Simulation summary

We ran RPA+ on HSE06's orbitals on S migration by the vacancy mechanism in SiC (3C, on Si's site, paired with a vacancy of Si, charge +1, unpaired electrons: 1) (remark: The program warned of gap_may_close and lost_moment; this method missed its lab check) and found that its three-dimensional diffusion barrier is 6.20 eV.
When fluorine hopping between interstitial positions in strontium fluorapatite (Sr5(PO4)3F) (ion charge: -1, path: the easiest) is calculated with HSE06 on a learned potential's paths, the barrier height for migration is 0.01 eV.
When Na migration by the vacancy mechanism in NaCd4P3 (R-3m) (charge: 1, path: the easiest) is calculated with HSE06 on a learned potential's paths, the barrier height for migration is 0.71 eV.
We ran HSE06 on palladium hopping between interstitial positions in AlN (neutral charge state) and found that its migration barrier in the (0 0 1) plane is 1.09 eV.
When aluminum hopping between interstitial positions in ordered In0.75Al0.25As (P-43m) (ion charge: 3, path: the easiest) is calculated with HSE06 on a learned potential's paths, the barrier height for migration is 1.30 eV.
When vanadium hopping between interstitial positions in BN (F-43m) (zinc-blende, 2+ charge state, unpaired electrons: 3) is calculated with HSE06 (remark: If the spin changes on the way, to 1 unpaired electrons, the barrier in r2SCAN could be as low as 1.42 eV; If the spin changes on the way, to 1 unpaired electrons, the barrier in HSE06 could be as low as 1.44 eV), the three-dimensional migration energy is 2.03 eV.
We ran r²SCAN on nitrogen hopping between interstitial positions in ZnSe (neutral charge state, unpaired electrons: 1) (remark: this method missed its lab check) and found that its three-dimensional diffusion barrier is 1.25 eV.
When fluorine hopping between interstitial positions in LaAlO3 (rhombohedral, 1- charge state) is calculated with RPA+ on HSE06's orbitals (remark: this method missed its lab check), the three-dimensional diffusion barrier is 0.93 eV.
When vacancy-mediated cobalt self-diffusion in Mn3Co20B6 (Fm-3m) (path: the easiest) is calculated with r2SCAN on a learned potential's paths, the barrier height for migration is 1.95 eV.
We ran HSE06 on diffusion of oxygen-site nitrogen via oxygen vacancies in GeO2 (P3_121) (α-quartz, 1- charge state) (remark: At the highest saddle the closed shell isn't the lowest electronic state) and found that its three-dimensional migration energy is 3.66 eV and its highest transition-state energy among solute hops is 3.12 eV.
We ran HSE06 on diffusion of silicon-site tellurium via silicon vacancies in Si (neutral charge state, unpaired electrons: 2) (remark: If the spin changes on the way, to 0 unpaired electrons, the barrier in r2SCAN could be as low as 1.95 eV; If the spin changes on the way, to 0 unpaired electrons, the barrier in HSE06 could be as low as 1.97 eV) and found that its three-dimensional migration energy is 2.17 eV and its highest transition-state energy among solute hops is 0.61 eV.
When Zr migration by the interstitial mechanism in Al2O3 (R-3c) (corundum, charge +2) is calculated with r²SCAN, the ΔE_m ([0 0 1] direction) is 2.94 eV and the upper limit on E_mig for 3D diffusion is 3.30 eV.